GGA-PBE gives the chalcopyrite GaCuS₂ (110) surface in I4̄2d (film 5.7 angstroms in thickness) an E_vac − E_CBM of 4.42 eV.
GGA-PBEsol predicts that the ordered Si₀.₅Sn₀.₅ (0001) surface in P6̄m2 (hydrogen-terminated film, 13.9 Å thick) has an E_vac − E_CBM of 4.10 eV.
HSE06@PBE predicts that the ZnHgCdS₃ (112̄0) surface in P3m1 (film 8.2 angstroms in thickness) has an E_vac − E_CBM of 4.28 eV.
revTPSS predicts that a sheet of Zr2SSe3 in Cm (2 layers) (remark: doubtful) has an E_vac − E_CBM of 5.22 eV.
GGA-PBE gives the (11-20) surface of Si2GeSn in R3m (6.1 Å film, hydrogen-capped) an E_vac − E_CBM of 3.18 eV.
r²SCAN predicts that the rock-salt AlN (001) surface (film 6.1 angstroms in thickness) has an E_vac − E_CBM of 1.26 eV. Experimentally, AlN (phase not stated) has an electron affinity of 1.9 eV (clean surface, approximate).
optB88-vdW gives the (10-10) surface of LiSbTe2 in P-3m1 (14.8 Å film) an E_vac − E_CBM of 4.37 eV.
GGA-PBEsol predicts that the (110) surface of Na3Cu2F5 in I4/mmm (9.5 Å film) has an E_vac − E_CBM of 3.44 eV.